Relaxed structures from a DFT study of O on As's site at the As core of the 90° Shockley partial in AlAs (F-43m)

They can include metastable forms and reference structures, such as a clean host or a free molecule. Learned potentials proposed many of the starting structures, and made any amorphous part.

The defect in the dipole's cell (Al288As287O, charge -1), relaxed in r2SCAN:
576
Lattice="19.6482 -19.728 0.0167 22.0094 19.728 -0.0284 0 0 16.0645" pbc="T T T"
As 20.434 -16.854 0.033
Al 22.733 -16.025 0.027
As 15.681 -13.558 0.029
As 22.634 -13.561 0.014
Al 18.005 -12.733 0.023
As 10.991 -10.278 0.031
As 17.977 -10.268 0.014
Al 13.324 -9.432 0.009
Al 20.301 -9.448 0.007
As 20.341 -6.984 0.002
Al 8.611 -6.131 0.027
Al 15.718 -6.146 0.001
As 8.517 -3.673 0.028
Al 3.807 -2.868 0.027
As 38.135 -0.419 0.046
Al 1.088 0.415 0.041
Al 7.93 0.4 0.047
As 35.493 2.843 0.044
Al 37.806 3.707 0.018
Al 16.693 3.769 -0.01
As 30.668 6.077 0.034
As 16.754 6.214 -0.002
As 23.643 6.17 -0.009
Al 19.051 7.014 -0.008
Al 25.978 6.977 0
Al 32.995 6.956 0.018
As 26.004 9.443 0.003
As 19.062 9.467 0.004
Al 14.442 10.259 0.018
Al 21.365 10.289 -0.002
Al 28.335 10.26 0.019
As 21.314 12.749 0.004
As 28.301 12.73 0.005
Al 16.684 13.55 0.027
Al 23.624 13.566 0.001
As 23.502 16.026 -0.001
Al 18.835 16.856 0.025
As 36.211 -3.723 0.073
Al 31.787 -2.645 0.079
O 31.904 -0.77 0.091
As 3.428 -0.42 0.088
Al 35.77 0.381 0.111
Al 30.667 3.585 0.077
As 14.399 12.715 0.062
Al 13.986 0.62 0.248
Al 11.659 0.607 1.358
Al 31.756 0.048 1.818
As 12.261 -3.578 1.863
As 29.171 -0.513 1.872
Al 24.425 0.418 1.917
As 10.975 2.935 1.919
Al 19.291 -16.014 2.043
As 19.177 -13.554 2.029
As 26.069 -13.523 1.991
Al 14.485 -12.759 2.038
Al 21.488 -12.734 2.02
As 14.48 -10.275 2.024
As 21.454 -10.273 2.011
As 28.34 -10.267 1.985
Al 30.652 -9.497 1.991
Al 9.832 -9.412 2.044
Al 16.815 -9.443 2.024
Al 23.762 -9.444 2.005
As 30.628 -7.06 1.986
As 16.859 -6.972 2.023
As 23.796 -6.987 1.997
As 9.842 -6.916 2.032
Al 19.198 -6.153 2.011
Al 26.108 -6.178 1.988
Al 12.192 -6.063 1.959
Al 32.869 -6.141 2.048
As 5.027 -3.677 2.042
As 19.341 -3.689 2.012
As 26.225 -3.719 1.973
Al 21.685 -2.854 1.992
Al 28.537 -2.91 1.963
Al 14.707 -2.813 1.984
As 22.061 -0.406 1.974
Al 17.559 0.416 2.024
Al 39.304 0.433 2.018
As 31.872 2.595 2.017
As 4.228 2.869 2.014
As 17.775 2.879 1.998
As 24.715 2.872 1.974
Al 34.22 3.584 2.03
Al 20.079 3.712 1.996
Al 27.09 3.656 1.978
Al 6.492 3.755 1.97
Al 13.239 3.802 1.965
As 27.157 6.13 1.999
As 34.163 6.083 2.019
As 13.297 6.24 1.996
As 20.181 6.173 2
Al 29.512 6.919 2.049
Al 8.717 7.018 1.951
Al 15.6 7.011 2.003
Al 22.493 7.001 2
As 29.525 9.417 2.025
As 15.601 9.46 2.016
As 22.521 9.464 2.007
Al 17.899 10.275 2.01
Al 24.842 10.285 2.01
As 17.851 12.729 2.019
As 24.807 12.751 2.011
Al 20.143 13.56 2.013
Al 27.131 13.585 2.015
As 20.02 16.017 2.013
Al 22.31 16.851 2.005
As 21.977 19.306 2.011
As 16.98 -16.838 2.05
As 32.769 -3.654 2.111
Al 7.353 -2.796 2.071
Al 35.046 -2.841 2.068
As 15.283 -0.417 2.06
As 34.469 -0.437 2.069
Al 4.638 0.42 2.071
As 7.019 -0.346 2.188
As 11.799 -0.386 3.676
Al 27.899 0.361 3.8
Al 11.203 -2.759 3.932
As 25.535 -0.425 3.918
Al 9.869 3.786 3.949
As 20.442 -16.851 4.049
Al 22.744 -16.026 4.043
As 15.69 -13.553 4.042
As 22.631 -13.568 4.028
Al 18.013 -12.731 4.036
Al 24.93 -12.742 4.015
As 10.993 -10.29 4.044
As 17.987 -10.268 4.027
As 24.886 -10.29 4.01
Al 27.189 -9.491 3.998
Al 13.316 -9.405 4.024
Al 20.308 -9.447 4.019
As 27.186 -7.052 3.999
As 20.352 -6.985 4.012
As 13.338 -6.913 4
Al 29.498 -6.321 4.005
Al 22.67 -6.153 4.002
Al 15.698 -6.119 4.028
Al 8.684 -6.014 4.043
As 29.504 -3.911 3.972
As 15.808 -3.651 4.034
As 22.813 -3.694 3.992
As 36.239 -3.725 4.029
As 8.712 -3.495 4.049
Al 3.786 -2.878 4.042
Al 25.139 -2.868 3.973
Al 18.194 -2.844 4.015
As 3.436 -0.424 4.035
As 38.159 -0.406 4.001
Al 1.114 0.42 4.027
Al 14.099 0.395 4.033
Al 20.945 0.426 4.008
Al 35.792 0.422 3.953
As 28.263 2.801 3.986
As 14.33 2.87 3.958
As 21.222 2.882 3.998
As 35.474 2.875 4.043
As 7.567 3.013 4.003
Al 16.626 3.7 3.996
Al 23.556 3.708 3.984
Al 37.799 3.713 4.023
As 30.69 5.99 4.041
As 9.86 6.234 3.954
As 16.721 6.162 4.006
As 23.657 6.174 4
Al 32.997 6.939 4.026
Al 12.156 7.03 3.996
Al 19.025 6.985 4.006
Al 25.992 6.988 4.001
As 19.047 9.443 4.012
As 12.145 9.47 3.998
As 26.028 9.464 4.012
Al 14.441 10.279 4.007
Al 21.351 10.275 4.014
Al 28.363 10.301 4.022
As 14.399 12.734 4.013
As 21.305 12.735 4.018
As 28.362 12.793 4.017
Al 16.691 13.549 4.018
Al 23.614 13.557 4.017
As 23.487 16.016 4.014
Al 18.854 16.867 4.01
As 18.598 -0.401 4.069
Al 30.702 3.45 4.058
Al 31.704 -2.989 4.25
Al 8.04 0.61 4.282
As 31.289 -0.589 4.69
Al 10.366 0.6 5.385
As 28.991 -0.617 5.743
Al 24.428 0.428 5.939
As 10.983 2.935 5.934
As 19.17 -13.561 6.047
As 26.063 -13.527 6.038
Al 14.516 -12.722 6.048
Al 21.483 -12.742 6.038
As 21.447 -10.28 6.03
As 28.337 -10.278 6.008
As 14.495 -10.25 6.03
Al 23.754 -9.454 6.016
Al 30.644 -9.497 6.029
Al 9.832 -9.415 6.047
Al 16.829 -9.435 6.033
As 30.64 -7.061 6.031
As 16.872 -6.972 6.022
As 23.78 -6.998 6.014
As 9.841 -6.918 6.047
Al 19.208 -6.152 6.018
Al 26.091 -6.204 6.007
Al 12.189 -6.062 6.028
As 26.181 -3.751 5.995
As 5.002 -3.71 6.041
As 19.353 -3.693 6.008
As 12.25 -3.572 6.027
Al 28.497 -3.019 5.966
Al 21.695 -2.857 5.997
Al 7.316 -2.814 6.041
As 34.875 -0.466 6.008
As 22.09 -0.412 5.993
Al 39.319 0.428 6.004
As 4.215 2.871 6.042
As 17.751 2.879 6.009
As 24.711 2.881 5.989
Al 13.27 3.732 5.973
Al 20.069 3.702 6.001
Al 27.074 3.678 5.973
Al 6.489 3.75 6.038
As 27.153 6.145 6.007
As 13.29 6.187 5.988
As 20.174 6.166 6.012
As 34.203 6.156 6.043
Al 29.51 6.922 6.023
Al 8.716 7.005 5.975
Al 15.586 7.001 6.008
Al 22.49 6.991 6.008
As 29.525 9.418 6.024
As 15.589 9.456 6.014
As 22.516 9.454 6.02
Al 17.894 10.262 6.016
Al 24.837 10.271 6.019
As 17.85 12.714 6.015
As 24.795 12.734 6.023
Al 20.141 13.56 6.023
Al 27.12 13.56 6.02
As 20.019 16.021 6.018
Al 22.312 16.855 6.023
As 22.015 19.316 6.018
As 16.963 -16.845 6.065
Al 19.281 -16.023 6.058
Al 32.94 -6.284 6.086
Al 35.133 -2.927 6.056
Al 14.667 -2.789 6.06
As 6.742 -0.414 6.114
Al 4.466 0.408 6.084
Al 17.391 0.428 6.061
Al 34.29 3.687 6.07
As 32.918 -3.857 6.158
As 15.004 -0.342 6.18
As 31.972 2.788 6.157
Al 32.622 0.398 6.46
As 10.219 -0.407 7.688
Al 27.975 0.406 7.848
Al 10.835 -2.787 7.942
As 25.584 -0.418 7.919
As 22.632 -13.564 8.048
Al 24.922 -12.704 8.033
As 17.979 -10.267 8.046
As 24.895 -10.253 8.027
Al 27.206 -9.458 8.014
Al 13.326 -9.427 8.042
Al 20.302 -9.447 8.038
As 13.368 -6.952 8.015
As 20.341 -6.983 8.032
As 27.226 -7.004 8.017
Al 22.661 -6.156 8.021
Al 29.536 -6.219 8.032
Al 15.719 -6.143 8.032
As 29.606 -3.756 8.019
As 36.27 -3.791 8.049
As 15.857 -3.685 8.023
As 22.8 -3.692 8.011
Al 18.219 -2.86 8.019
Al 25.126 -2.861 7.991
As 18.606 -0.417 8.009
As 38.27 -0.431 8.04
Al 20.932 0.428 7.982
Al 35.966 0.398 7.985
As 28.263 2.849 7.977
As 7.629 2.873 8.018
As 21.212 2.882 8.009
As 14.409 3.021 8.008
Al 23.548 3.708 7.997
Al 9.885 3.762 7.95
Al 16.69 3.776 8.018
As 9.854 6.206 7.977
As 16.748 6.224 8.022
As 23.647 6.169 8.017
Al 12.159 6.982 8
Al 19.048 7.017 8.022
Al 25.983 6.974 8.019
Al 32.998 6.966 8.048
As 12.152 9.42 8.005
As 26.005 9.44 8.03
As 19.055 9.47 8.03
Al 14.453 10.222 8.044
Al 28.34 10.247 8.039
Al 21.36 10.288 8.029
As 21.308 12.747 8.035
As 28.302 12.721 8.033
Al 16.71 13.492 8.036
Al 23.62 13.564 8.033
As 23.498 16.024 8.034
Al 18.875 16.833 8.042
As 20.431 -16.856 8.071
Al 22.731 -16.027 8.062
As 15.682 -13.555 8.062
Al 18.008 -12.732 8.056
As 10.992 -10.271 8.065
Al 8.61 -6.133 8.058
As 8.514 -3.675 8.061
Al 3.804 -2.872 8.062
As 3.431 -0.423 8.131
Al 1.094 0.414 8.091
Al 7.925 0.397 8.082
As 35.48 2.835 8.079
Al 30.657 3.617 8.099
Al 37.8 3.71 8.055
As 30.665 6.099 8.061
As 14.424 12.662 8.083
Al 31.923 -3.025 8.22
Al 13.987 0.62 8.279
As 32.484 -0.63 8.761
Al 11.66 0.604 9.39
As 12.262 -3.577 9.894
As 34.748 -0.616 9.868
As 28.838 -0.479 9.927
Al 24.387 0.426 9.93
As 26.064 -13.532 10.024
As 21.448 -10.279 10.044
As 28.332 -10.285 10.018
Al 23.755 -9.451 10.038
Al 30.647 -9.532 10.026
As 30.635 -7.102 10.024
As 23.783 -6.993 10.029
Al 19.193 -6.156 10.041
Al 26.093 -6.188 10.018
Al 12.193 -6.063 9.992
As 19.332 -3.692 10.039
As 26.191 -3.726 10.003
Al 21.672 -2.856 10.014
Al 28.499 -2.94 10.011
Al 14.709 -2.811 10.015
As 22.035 -0.406 9.996
As 4.226 2.864 10.048
As 10.975 2.931 9.951
As 17.776 2.883 10.025
As 24.708 2.876 10.003
Al 6.49 3.748 10.003
Al 20.082 3.712 10.025
Al 27.077 3.671 10.007
Al 13.24 3.798 9.997
As 27.151 6.14 10.03
As 13.297 6.234 10.028
As 20.18 6.175 10.031
Al 8.713 7.003 9.984
Al 15.601 7.003 10.04
Al 22.495 6.998 10.029
As 22.518 9.462 10.039
Al 17.899 10.264 10.048
Al 24.841 10.281 10.04
As 24.803 12.748 10.044
Al 27.13 13.579 10.044
Al 22.31 16.848 10.047
As 16.97 -16.845 10.088
Al 19.285 -16.02 10.08
As 19.17 -13.561 10.064
Al 14.477 -12.764 10.07
Al 21.482 -12.74 10.054
As 14.475 -10.28 10.058
Al 9.832 -9.411 10.078
Al 16.811 -9.447 10.056
As 16.855 -6.976 10.054
As 9.842 -6.914 10.065
Al 32.926 -6.321 10.134
As 5.023 -3.682 10.077
Al 35.138 -3.046 10.073
Al 7.351 -2.799 10.105
As 15.288 -0.416 10.089
Al 4.632 0.416 10.114
Al 17.566 0.418 10.051
Al 39.29 0.427 10.078
Al 34.199 3.577 10.079
As 34.15 6.076 10.054
Al 29.503 6.93 10.083
As 15.602 9.448 10.06
As 29.523 9.423 10.059
As 17.852 12.717 10.061
Al 20.143 13.552 10.051
As 20.021 16.011 10.057
As 21.967 19.302 10.064
As 7.015 -0.349 10.225
As 31.767 2.775 10.173
As 32.884 -3.894 10.253
Al 31.068 0.408 10.448
As 11.805 -0.387 11.709
Al 27.692 0.411 11.882
Al 24.926 -12.749 12.048
As 24.878 -10.298 12.043
Al 27.182 -9.504 12.029
As 27.171 -7.067 12.027
As 20.337 -6.996 12.044
As 13.337 -6.915 12.033
Al 29.485 -6.355 12.027
Al 22.653 -6.164 12.034
As 29.468 -3.944 11.999
As 22.776 -3.704 12.022
Al 25.093 -2.881 12.003
Al 11.205 -2.759 11.964
Al 18.192 -2.845 12.047
As 25.396 -0.427 11.979
As 38.053 -0.424 12.028
Al 20.943 0.424 12.047
Al 35.652 0.398 12.05
As 28.214 2.826 12.044
As 14.332 2.869 11.991
As 21.22 2.88 12.03
As 7.568 3.009 12.036
Al 16.629 3.697 12.03
Al 23.553 3.706 12.02
Al 9.869 3.78 11.981
As 9.859 6.227 11.987
As 16.722 6.159 12.045
As 23.656 6.172 12.034
Al 12.156 7.016 12.032
Al 19.026 6.985 12.042
Al 25.989 6.988 12.041
As 12.146 9.453 12.036
As 26.026 9.463 12.046
As 28.361 12.795 12.049
As 20.441 -16.856 12.084
Al 22.742 -16.03 12.076
As 15.67 -13.576 12.076
As 22.627 -13.573 12.061
Al 17.998 -12.746 12.07
As 10.991 -10.292 12.08
As 17.975 -10.282 12.059
Al 20.297 -9.458 12.052
Al 13.314 -9.409 12.059
Al 15.697 -6.122 12.061
Al 8.684 -6.013 12.076
As 36.254 -3.762 12.116
As 15.807 -3.653 12.066
As 8.714 -3.495 12.081
Al 3.781 -2.88 12.079
As 3.422 -0.427 12.078
As 18.597 -0.402 12.102
Al 1.093 0.414 12.081
Al 14.104 0.395 12.065
As 35.434 2.845 12.082
Al 37.78 3.688 12.059
As 30.657 6.058 12.123
Al 32.99 6.938 12.071
As 19.044 9.445 12.056
Al 14.452 10.233 12.078
Al 21.35 10.273 12.05
Al 28.36 10.304 12.057
As 14.421 12.673 12.13
As 21.301 12.735 12.06
Al 16.701 13.513 12.079
Al 23.612 13.556 12.053
As 23.482 16.015 12.057
Al 18.853 16.855 12.058
Al 31.681 -3.069 12.231
Al 30.635 3.556 12.204
Al 8.045 0.607 12.313
As 31.141 -0.665 12.727
Al 10.371 0.599 13.416
As 28.855 -0.643 13.748
As 28.337 -10.276 14.039
Al 23.745 -9.463 14.049
As 23.763 -7.01 14.044
Al 26.072 -6.221 14.035
As 26.126 -3.773 14.019
As 19.344 -3.699 14.045
Al 28.43 -3.057 13.987
Al 21.685 -2.863 14.041
As 22.065 -0.417 14.05
Al 24.393 0.432 14.031
As 10.985 2.935 13.968
As 17.752 2.875 14.043
As 24.692 2.882 14.038
Al 13.272 3.73 14.008
Al 20.07 3.699 14.037
Al 27.051 3.68 14.047
As 13.292 6.185 14.027
As 20.175 6.163 14.047
Al 8.717 7.006 14.007
Al 22.491 6.989 14.043
As 16.956 -16.854 14.093
Al 19.276 -16.031 14.087
As 19.162 -13.569 14.079
As 26.064 -13.527 14.07
Al 14.494 -12.75 14.083
Al 21.476 -12.749 14.07
As 14.483 -10.271 14.062
As 21.439 -10.288 14.062
Al 30.645 -9.498 14.06
Al 9.832 -9.413 14.084
Al 16.818 -9.448 14.066
As 30.631 -7.061 14.058
As 16.865 -6.982 14.055
As 9.841 -6.917 14.08
Al 19.201 -6.159 14.053
Al 32.907 -6.229 14.144
Al 12.19 -6.062 14.061
As 5.005 -3.709 14.073
As 12.252 -3.573 14.059
Al 35.099 -2.921 14.112
Al 7.319 -2.813 14.073
Al 14.668 -2.79 14.094
As 34.716 -0.477 14.132
As 6.746 -0.413 14.146
Al 4.471 0.408 14.114
Al 17.394 0.425 14.097
Al 39.217 0.412 14.063
As 4.219 2.872 14.073
Al 34.235 3.622 14.128
Al 6.492 3.751 14.069
As 27.143 6.149 14.056
As 34.178 6.107 14.077
Al 15.591 6.989 14.055
Al 29.489 6.957 14.098
As 15.599 9.441 14.081
As 29.516 9.442 14.072
As 22.518 9.452 14.053
Al 17.895 10.267 14.067
Al 24.838 10.271 14.054
As 17.848 12.723 14.089
As 24.797 12.734 14.056
Al 20.138 13.566 14.067
Al 27.12 13.561 14.053
As 20.005 16.03 14.075
Al 22.3 16.859 14.065
As 21.947 19.316 14.057
As 32.853 -3.771 14.225
As 15.006 -0.343 14.215
As 31.927 2.652 14.234
Al 32.386 0.157 14.632
As 10.222 -0.406 15.718
Al 27.209 -9.448 16.045
As 13.368 -6.956 16.047
As 27.228 -6.993 16.042
Al 29.535 -6.192 16.05
As 29.594 -3.73 16.011
Al 25.128 -2.865 16.04
Al 10.837 -2.787 15.974
As 25.621 -0.427 15.974
Al 20.925 0.425 16.038
Al 28.043 0.356 15.957
As 28.268 2.819 16.021
As 21.207 2.88 16.048
As 14.41 3.02 16.043
Al 23.539 3.71 16.046
Al 9.887 3.767 15.983
As 9.856 6.213 16.01
Al 12.161 6.992 16.034
As 12.151 9.434 16.041
Al 24.924 -12.7 16.064
As 24.899 -10.249 16.058
Al 22.661 -6.158 16.058
As 15.857 -3.688 16.058
As 22.801 -3.694 16.051
Al 18.219 -2.863 16.059
As 18.601 -0.42 16.051
As 7.632 2.877 16.05
